Computed values

| compound | functional | remark | result |
|---|---|---|---|
| Fd-3m Ca2Nb2O7(110) on Pnma GeSe(001) | r2SCAN+rVV10 with HSE06 band edges | - | valence offset (film less substrate) -1.94 eV; conduction offset (film less substrate) -0.35 eV |
| SnO(001)/SiO2(001) [P43212] stack | r2SCAN+rVV10 with HSE06 band edges | - | valence offset (film less substrate) 4.82 eV; conduction offset (film less substrate) -2.53 eV |
| rhombohedral BaTiO3(11-20)/CdO(100) stack | r2SCAN+rVV10 with HSE06 band edges | - | valence offset (film less substrate) -0.31 eV; conduction offset (film less substrate) 2.47 eV |
| AlInP2(001) [zincblende (100)]/ZnSnAs2(100) stack, coincidence cell 4 | r2SCAN+rVV10 with dielectric-dependent hybrid r2SCAN band edges | not checked against measurements | valence offset (film less substrate) -0.87 eV; conduction offset (film less substrate) 0.88 eV |
| RuIn3(101)/Ca3BiN(110) stack | r2SCAN+rVV10 with HSE06 band edges | this method missed its lab check | valence offset (film less substrate) -0.24 eV |
| Pnma YCuS2(001) on R-3m Bi2Te3(0001) | r2SCAN+rVV10 with HSE06 band edges | - | valence offset (film less substrate) -0.48 eV; conduction offset (film less substrate) 2.08 eV |
| CdGeAs2(101)/AgInS2(101) stack, coincidence cell 2 | HSE06 | this method missed its lab check | valence offset (film less substrate) 0.31 eV; conduction offset (film less substrate) -0.69 eV |
| AgGaTe2(101)/PbS(111) stack | r2SCAN+rVV10 with HSE06 band edges | this method missed its lab check | valence offset (film less substrate) 0.02 eV; conduction offset (film less substrate) 0.78 eV |